Computed values

cubic MgO (space group Fm-3m), Ga(Mg)–Va(Mg), charge +2, spin 3/2, about C2v symmetry, nucleus: O with 6 Mg at 2.08 to 2.14 Å, 2.95 Å from the atom with the most spin, mean of 4 alike | DD-PBE0 on HSE06 geometries | isotropic ¹⁷O HFCC -0.51 MHz | ¹⁷O dipolar hyperfine coupling T (A∥ = a_iso + 2T) -1.17 MHz | e²qQ/h for ¹⁷O -0.48 MHz | Voronoi spin population of the atom 0.018 electrons
EtOH adsorbed on α-cristobalite SiO2(101) with 4.9 Cl per nm², adsorbed without dissociation, 0.61/nm² | r2SCAN+rVV10 (remark: not checked against measurements) | adsorption energy E_ads (negative = exothermic) -0.47 eV